Computed values

ωB97X-D3(BJ) predicts that gaseous MoCl2(NMe2) (name: dichloro(dimethylamido)molybdenum) has a zero-point vibrational energy of 2.307 eV.
r2SCAN+rVV10 predicts that the reaction Si-CH3 + CH3OH → Si-OCH3 + CH4 of one molecule with one Si-CH3 bond in a-SiCN:H (39 at.% H, Si36N22C28H54) (single site chosen for a low-energy transition state: bond length 1.86 Å, Si under attack with 2 N and 2 C neighbors, departing C with 3 H and 1 Si neighbors and angles to the bond of 110°, 111° and 112°) (remark: this method missed its lab check on reaction energies; the glass is a bond-switching model) has a reaction energy (relative to the gas-phase molecule and pristine glass, by-product in the gas phase, negative if exothermic) of -1.34 eV.
ωB97M-V/C-PCM//B3LYP-D4 gives H2O2 + Si(SiH3)(OSiH3)3 → H2O + Si(OSiH3)4 (in water) (undissociated species, c = 1 mol/L, pure H2O as implicit solvent only) (remark: checked against only a few measurements) a Δ_rG(25 °C) of -548.3 kJ/mol.
RPBE//rev-vdW-DF2 gives tetragonal Nb4N3 (remark: not checked against measurements) an E_f of -0.8 eV atom⁻¹.
PBEsol predicts that one W adatom on W(110) with substitutional Zn at x = 0.25 in the first atomic layer (remark: the same calculation in r2SCAN+rVV10 missed its lab check on metal adatoms; the added element's arrangement is assumed) has an E_ad, free-atom reference (negative for exothermic adsorption) of -7.623 eV.
r2SCAN+rVV10 gives a free-standing (011) slab of polar orthorhombic (Pca21) ZrO2 with 8 cation layers (polar axis along c, 1 H2O adsorbed on each surface and 1 H⁺ transferred from the positive to the negative surface per 38 Å² cell) (remark: not checked against measurements) a layer-averaged cation Bader charge (cation layer 1, numbered from the positive face of the polarisation) of 2.63 e, a layer-averaged cation Bader charge (cation layer 2, numbered from the positive face of the polarisation) of 2.66 e, a layer-averaged cation Bader charge (cation layer 3, numbered from the positive face of the polarisation) of 2.67 e, a layer-averaged cation Bader charge (cation layer 4, numbered from the positive face of the polarisation) of 2.67 e, a layer-averaged cation Bader charge (cation layer 5, numbered from the positive face of the polarisation) of 2.68 e and a layer-averaged cation Bader charge (cation layer 6, numbered from the positive face of the polarisation) of 2.68 e.
r2SCAN gives InGaZnO4 (amorphous) (no defects) (remark: such values missed their lab check; a learned potential made the glass) an average absolute oxygen-17 quadrupole coupling constant C_Q (mean of 8 quenched samples) of 3.62 MHz, a site-averaged absolute NQCC (C_Q) of O-17, minimum among 8 quenched structures of 3.27 MHz, a mean absolute ¹⁷O quadrupolar coupling constant C_Q (maximum of 8 quenched samples) of 3.85 MHz, a scatter (1σ) of the mean size of the quadrupole coupling C_Q of ¹⁷O (over 8 quenched samples) of 0.18 MHz, a mean size of the quadrupole coupling C_Q of ⁶⁷Zn (mean over 8 quenched samples) of 22.2 MHz and a mean size of the quadrupole coupling C_Q of ⁶⁷Zn (lowest of 8 quenched samples) of 19.5 MHz.
CCSD(T)//ωB97X-D3(BJ) gives gaseous B2Br4 (name: diboron tetrabromide) a vertical ionization potential of 10.12 eV and an IP_ad of 9.61 eV.
r2SCAN gives intermetallic LiLaBi2 (space group P4/nmm) (relaxed using the r2SCAN functional) (remark: without dispersion, so weakly bound layers or chains may lie too far apart) a ρ₀λ product along a (constant mean free path approximation) of 19.8 ×10⁻¹⁶ Ω m², a (ρ₀λ)_c, constant mean free path of 139 ×10⁻¹⁶ Ω m² and a ρλ (constant λ, from direction-averaged σ) of 27.7 ×10⁻¹⁶ Ω m².
HSE06 gives Ca3Rh8B6 (space group Fmmm) (r2SCAN structure, axes a < b < c) a ρ₀λ product along a (constant mean free path approximation) of 21.5 ×10⁻¹⁶ Ω m², a b-axis ρ₀λ figure of merit in the constant-mean-free-path approximation of 27.7 ×10⁻¹⁶ Ω m², a (ρ₀λ)_c, constant mean free path of 27.7 ×10⁻¹⁶ Ω m² and a ρλ (constant λ, from direction-averaged σ) of 25.2 ×10⁻¹⁶ Ω m².
TASK on r2SCAN+rVV10 geometries predicts that an MFM capacitor at 0 V (ferroelectric: tetragonal P4mm PbTiO3 (001), both electrodes: Pd (001)) (16 cation planes thick, ending in TiO2 below and PbO above, fcc Pd strained to fit the film, abrupt single-domain model, at the top electrode) (remark: the same calculation in r2SCAN+rVV10 missed its lab check; carriers spilled into the film in r2SCAN+rVV10, so barriers and fields reflect a pinned band edge, not the interface; includes any change in the interface's bonding) has a change in electron Schottky barrier height on polarization reversal (P away from minus toward the electrode) of 0.90 eV.
ωB97M-V//ωB97X-D3(BJ) gives e + POI2 → I + POI+ + 2e (dissociative ionization, gas phase) (remark: not checked against measurements) a minimum energy thermochemically required for the reaction at 0 K of 10.01 eV.
PBEsol gives monoclinic (P21/c) ZrO2 with Be on 3.12% of the cation sites and compensating vacancies on 1.56% of the O sites (clamped to the polar phase's (111) plane at 0% biaxial strain, in its own lowest orientation, one quasi-random Zr31BeO63 cell) (remark: not checked against measurements; the monoclinic phase is strongly distorted) a computed energy gap (counting any defect levels) of 3.8 eV.
rev-vdW-DF2//r2SCAN+rVV10 predicts that the reaction SiCl2(g) + H* → SiHCl2* (insertion in a surface bond) at a surface Si atom on H-covered Si0.5Ge0.5(001)-2×1, strained to the lattice of Si (−2.0%) (2.36 nm² cell) (remark: not checked against measurements; one random arrangement of the alloy) has a precursor-state adsorption energy before reaction (negative = bound) of -0.56 eV and an energy change on going from the separated reactants to the product of -1.72 eV.
ωB97X-D3(BJ) predicts that gaseous LuH2 (name: lutetium dihydride) has a net atomic charge of lutetium in the Hirshfeld scheme of 0.52 e, a net charge on each H atom from Hirshfeld population analysis of -0.26 e, a Hirshfeld spin population on the Lu atom of 0.92 and a Hirshfeld N_α − N_β for each H atom of 0.04.
transition-state theory on ωB97M(2)//PBE0-D3(BJ) predicts that the gas-phase reaction Sb(NEtMe)3 → Sb(NHMe)(NEtMe)2 + C2H4 (remark: not checked against measurements) has a lg(k∞/s⁻¹) at T = 200 °C of -15.9, a lg(k∞/s⁻¹) at T = 300 °C of -10.8 and a lg(k∞/s⁻¹) at T = 400 °C of -7.2.